Calculations on cubic CaCu$_{3}$Sn$_{4}$O$_{12}$ (Im$\bar{3}$, no. 204) with DFT-r2SCAN yield an energy above the hull (EAH) of 34 meV atom⁻¹, a cohesive energy (E$_{coh}$) of 4.71 eV atom⁻¹, a density of 6.62 g/cm^3 and a formation energy with SOC of -1.659 eV atom⁻¹.
With DFT-r2SCAN, we obtain for α-Ga$_{4}$GeO$_{8}$(010) (C2/m, no. 12) (Ga$_{4}$GeO$_{8}$-terminated, with Ga$_{4}$GeO$_{8}$ beneath, from the bulk band edges) an ionization energy of 7.30 eV.